LDA run on (001)-oriented TiGeSi surface [C2/c], 6.5 Å film finished: calculated E_gap = 0.0 eV
r2SCAN run on Ga3PAsSb [P3m1], neutral Ga vacancy (next to 3 As and 1 Sb), 24-atom cell (remark: doubtful) finished: total spin moment ms of the cell = 0.222 μ_B, largest local spin magnetic moment μ_spin = 0.024 μ_B
PBEsol run on Ca2AsCl [P3m1], Sc substituting for Ca (6-fold site), under +1.5% of biaxial strain in the (0001) plane (on the ordered crystal's own axes), 1 in 18 finished: lattice constant a = 4.377 Å, c = 7.110 Å, mean distance between the dopant and its 6 nearest neighbours = 2.807 Å, volume change per atom = -0.647 %
PBEsol run on ZrN [P6₃/mmc], neutral oxygen in an interstitial position (Oᵢ), 36-atom cell finished: max. displacement of host atoms = 0.264 Å
PBEsol run on InScYN₃ [I4mm] finished: calculated largest energy gap near the Fermi level = 0.573 eV, calculated energy gap between occupied and unoccupied states = 0.573 eV
PBE run on WNbTe₂S₂, atomically thin sheet finished: work function = 4.9 eV
PET-OMAD-S (machine-learned potential) run on Al₆N₃AsP₂ [P31m] finished: G_VRH = 46.01 GPa, VRH Young's modulus = 121.4 GPa, maximum zone-centre phonon frequency ω_max of the modelled cell = 659.8 cm^-1, ΔE_mix vs. P3m1 Al₂NP and P3m1 Al₂NAs = -0.431 meV atom⁻¹, ν (Hill average) = 0.319, HV (empirical estimate) = 6.948 GPa
MACE-MPA-0+D3(BJ) (machine-learned potential) run on CdZnCl4 [C2/m] finished: compression modulus = 22 GPa